Simulation summary

PBEsol gives an isolated P adatom on Ti(0001) (remark: the program warned about an electronic state) a dTS(ad–Ti), shortest, lowest-barrier hop of 2.37 angstrom, a height h at the TS of the most favorable hop, above the top atom of the clean surface of 1.74 angstrom and an adatom spin moment magnitude (Hirshfeld) at the lowest-barrier hopping saddle point of 0.00 μ_B.